Calculated properties

Formula  Case  Method  Remark  Result
the gas-phase reaction Ta(NMe2)2 → Ta(NMe2) + NMe2  -  a collision-limit estimate on r2SCAN-D4//PBE0-D3(BJ)  not checked against measurements  upper limit of log10 k∞ (k∞ in s⁻¹) at 200 °C -22.4; upper limit of log10 k∞ (k∞ in s⁻¹) at 300 °C -15.1; upper limit of log10 k∞ (k∞ in s⁻¹) at 400 °C -9.9
gas-phase reaction GeH3(CF3) → GeH2(CF3) + H  -  a collision-limit estimate on ωB97M-V//PBE0-D3(BJ)  not checked against measurements  upper limit of log10 k∞ (k∞ in s⁻¹) at 200 °C -21.8; upper limit of log10 k∞ (k∞ in s⁻¹) at 300 °C -15.0; upper limit of log10 k∞ (k∞ in s⁻¹) at 400 °C -10.2
gas-phase reaction Ta(NtBu)Me3 → Ta(NtBu)Me2 + Me  -  a collision-limit estimate on ωB97M(2)//PBE0-D3(BJ)  not checked against measurements  upper limit of log10 k∞ (k∞ in s⁻¹) at 200 °C -19.2; upper limit of log10 k∞ (k∞ in s⁻¹) at 300 °C -12.6; upper limit of log10 k∞ (k∞ in s⁻¹) at 400 °C -8.0
gas-phase reaction PEt2 → PEt + Et  -  a collision-limit estimate on r2SCAN-D4//PBE0-D3(BJ)  not checked against measurements  upper limit of log10 k∞ (k∞ in s⁻¹) at 200 °C -8.4; upper limit of log10 k∞ (k∞ in s⁻¹) at 300 °C -3.4; upper limit of log10 k∞ (k∞ in s⁻¹) at 400 °C 0.1
gas-phase reaction S(OH) → S + OH  -  a collision-limit estimate on CCSD(T)//PBE0-D3(BJ)  not checked against measurements  upper limit of log10 k∞ (k∞ in s⁻¹) at 200 °C -18.2; upper limit of log10 k∞ (k∞ in s⁻¹) at 300 °C -12.2; upper limit of log10 k∞ (k∞ in s⁻¹) at 400 °C -8.0
gas-phase reaction Ga(hfac) → Ga + hfac  hfac: hexafluoroacetylacetonato  a collision-limit estimate on CCSD(T)//PBE0-D3(BJ)  not checked against measurements  upper limit of log10 k∞ (k∞ in s⁻¹) at 200 °C -31.2; upper limit of log10 k∞ (k∞ in s⁻¹) at 300 °C -22.7; upper limit of log10 k∞ (k∞ in s⁻¹) at 400 °C -16.7
gas-phase reaction Pb(NMe2) → Pb + NMe2  -  a collision-limit estimate on r2SCAN-D4//PBE0-D3(BJ)  not checked against measurements; spin-orbit coupling is treated only roughly  upper limit of log10 k∞ (k∞ in s⁻¹) at 200 °C 1.5; upper limit of log10 k∞ (k∞ in s⁻¹) at 300 °C 3.9; upper limit of log10 k∞ (k∞ in s⁻¹) at 400 °C 5.7
gas-phase reaction SiH3(CF3) → SiH3 + CF3  -  a collision-limit estimate on CCSD(T)//PBE0-D3(BJ)  not checked against measurements  upper limit of log10 k∞ (k∞ in s⁻¹) at 200 °C -20.4; upper limit of log10 k∞ (k∞ in s⁻¹) at 300 °C -13.6; upper limit of log10 k∞ (k∞ in s⁻¹) at 400 °C -8.9
gas-phase reaction [In(vinyl)Cl2]2 → 2 In(vinyl)Cl2  -  a collision-limit estimate on r2SCAN-D4//PBE0-D3(BJ)  not checked against measurements  upper limit of log10 k∞ (k∞ in s⁻¹) at 200 °C 4.9; upper limit of log10 k∞ (k∞ in s⁻¹) at 300 °C 7.4; upper limit of log10 k∞ (k∞ in s⁻¹) at 400 °C 9.1
gas-phase reaction ScF → Sc + F  -  a collision-limit estimate on r2SCAN-D4//PBE0-D3(BJ)  not checked against measurements; a ground state's spin is unsure  upper limit of log10 k∞ (k∞ in s⁻¹) at 200 °C -54.0; upper limit of log10 k∞ (k∞ in s⁻¹) at 300 °C -41.8; upper limit of log10 k∞ (k∞ in s⁻¹) at 400 °C -33.2
the gas-phase reaction MoO2Cl2(NMe3) → MoO2Cl2 + NMe3  -  a collision-limit estimate on PBE0-D3(BJ)  not checked against measurements  upper limit of log10 k∞ (k∞ in s⁻¹) at 200 °C 10.1; upper limit of log10 k∞ (k∞ in s⁻¹) at 300 °C 11.6; upper limit of log10 k∞ (k∞ in s⁻¹) at 400 °C 12.7
gas-phase reaction Ru(OAc)3 → Ru(OAc)2 + OAc  -  a collision-limit estimate on ωB97M-V//PBE0-D3(BJ)  not checked against measurements  upper limit of log10 k∞ (k∞ in s⁻¹) at 200 °C -16.3; upper limit of log10 k∞ (k∞ in s⁻¹) at 300 °C -10.0; upper limit of log10 k∞ (k∞ in s⁻¹) at 400 °C -5.5
gas-phase reaction Ga(NH2)(NMe2)2 → Ga(NH2)(NMe2) + NMe2  -  a collision-limit estimate on PBE0-D3(BJ)  not checked against measurements  upper limit of log10 k∞ (k∞ in s⁻¹) at 200 °C -12.4; upper limit of log10 k∞ (k∞ in s⁻¹) at 300 °C -6.7; upper limit of log10 k∞ (k∞ in s⁻¹) at 400 °C -2.8
gas-phase reaction [ZnCl2]2 → 2 ZnCl2  -  a collision-limit estimate on CCSD(T)//PBE0-D3(BJ)  not checked against measurements  upper limit of log10 k∞ (k∞ in s⁻¹) at 200 °C 6.6; upper limit of log10 k∞ (k∞ in s⁻¹) at 300 °C 8.3; upper limit of log10 k∞ (k∞ in s⁻¹) at 400 °C 9.6
gas-phase reaction Rh(acac)(cod) → Rh(acac) + cod  acac: acetylacetonato, cod: 1,5-cyclooctadiene  a collision-limit estimate on r2SCAN-D4//PBE0-D3(BJ)  not checked against measurements; a ground state's spin is unsure  upper limit of log10 k∞ (k∞ in s⁻¹) at 200 °C -23.1; upper limit of log10 k∞ (k∞ in s⁻¹) at 300 °C -15.4; upper limit of log10 k∞ (k∞ in s⁻¹) at 400 °C -10.0
gas-phase reaction Cr(vtms)(CO)5 → Cr(vtms)(CO)4 + CO  vtms: vinyltrimethylsilane  a collision-limit estimate on PBE0-D3(BJ)  not checked against measurements  upper limit of log10 k∞ (k∞ in s⁻¹) at 200 °C 3.8; upper limit of log10 k∞ (k∞ in s⁻¹) at 300 °C 6.2; upper limit of log10 k∞ (k∞ in s⁻¹) at 400 °C 7.9
gas-phase reaction Zr(OMe)4(OMe2) → Zr(OMe)4 + Me2O  -  a collision-limit estimate on CCSD(T)//PBE0-D3(BJ)  not checked against measurements  upper limit of log10 k∞ (k∞ in s⁻¹) at 200 °C 11.9; upper limit of log10 k∞ (k∞ in s⁻¹) at 300 °C 12.8
the gas-phase reaction Te(OEt)2 → Te(OEt) + OEt  -  a collision-limit estimate on ωB97M(2)//PBE0-D3(BJ)  not checked against measurements  upper limit of log10 k∞ (k∞ in s⁻¹) at 200 °C -6.3; upper limit of log10 k∞ (k∞ in s⁻¹) at 300 °C -1.6; upper limit of log10 k∞ (k∞ in s⁻¹) at 400 °C 1.7
the gas-phase reaction Ga(CF3)Cl2 → GaCl2 + CF3  -  a collision-limit estimate on ωB97M(2)//PBE0-D3(BJ)  not checked against measurements  upper limit of log10 k∞ (k∞ in s⁻¹) at 200 °C -12.8; upper limit of log10 k∞ (k∞ in s⁻¹) at 300 °C -7.4; upper limit of log10 k∞ (k∞ in s⁻¹) at 400 °C -3.6
gas-phase reaction Pt(CO)3(PF3) → Pt(CO)2(PF3) + CO  -  a collision-limit estimate on ωB97M-V//PBE0-D3(BJ)  not checked against measurements  upper limit of log10 k∞ (k∞ in s⁻¹) at 200 °C 12.4
the gas-phase reaction [In(NEt2)]2 → 2 In(NEt2)  -  a collision-limit estimate on PBE0-D3(BJ)  not checked against measurements  upper limit of log10 k∞ (k∞ in s⁻¹) at 200 °C 7.6; upper limit of log10 k∞ (k∞ in s⁻¹) at 300 °C 9.6; upper limit of log10 k∞ (k∞ in s⁻¹) at 400 °C 10.9
gas-phase reaction WCl4(NMe2)2 → WCl3(NMe2)2 + Cl  -  a collision-limit estimate on r2SCAN-D4//PBE0-D3(BJ)  not checked against measurements  upper limit of log10 k∞ (k∞ in s⁻¹) at 200 °C -13.2; upper limit of log10 k∞ (k∞ in s⁻¹) at 300 °C -7.9; upper limit of log10 k∞ (k∞ in s⁻¹) at 400 °C -4.2
gas-phase reaction GeCl3(OPh) → GeCl3 + OPh  -  a collision-limit estimate on ωB97M-V//PBE0-D3(BJ)  not checked against measurements  upper limit of log10 k∞ (k∞ in s⁻¹) at 200 °C -10.8; upper limit of log10 k∞ (k∞ in s⁻¹) at 300 °C -5.4; upper limit of log10 k∞ (k∞ in s⁻¹) at 400 °C -1.7
the gas-phase reaction Cr(vtms)(CO)5 → Cr(CO)5 + SiMe3(vinyl)  vtms: vinyltrimethylsilane  a collision-limit estimate on PBE0-D3(BJ)  not checked against measurements  upper limit of log10 k∞ (k∞ in s⁻¹) at 200 °C 7.1; upper limit of log10 k∞ (k∞ in s⁻¹) at 300 °C 9.4; upper limit of log10 k∞ (k∞ in s⁻¹) at 400 °C 10.9